DFT results

Compound; Symmetry; System; Theory; Remark; Work function [eV]
PtNi2CuAl4; P4mm; (110) surface, 4.1 Å film; r²SCAN+rVV10; -; 4.9
Ti2Sn; Cmcm; (001) surface, 6.6 Å film; BEEF-vdW; -; 4.3
Au2Cu8Si; -; film with its surfaces parallel to the (100) planes, about 13 Å thick (on the ordered crystal's own axes), with Li for the outermost Au; HSE; -; 3.0
(100) Au2Ag3In2 surface; C2/m, #12; 9.6 Å film; r²SCAN; -; 4.2
(100) ZrPd3 surface; I4/mmm, #139; 4.0 Å film; r²SCAN; -; 4.4
(110) Sr3Al2Ge4 surface; C2/m, #12; 15.8 Å film; optB88-vdW; doubtful: the differences between the cells may be largely numerical noise or rounding; 3.2
(100) Ag3SiTe4 surface; I-42m, #121; 6.2 Å film; r²SCAN; -; 5.1
(110) Ti4RuFe3 surface; P4/mmm, #123; 6.3 Å film; r²SCAN+rVV10; doubtful; 4.7
(10-10) BaRhPt2Ga4 surface; R-3m, #166; 6.1 Å film; r²SCAN+SOC; -; 3.8
(110) Zr4ZnIn surface; C2/m, #12; 14.5 Å film; HSE; -; 3.7
TaPt; P4/nmm; (110) surface, 14.2 Å film; GGA-PBEsol; -; 4.8
(100) FePd2Cu surface; I4/mmm, #139; 7.8 Å film; HISS; -; 4.5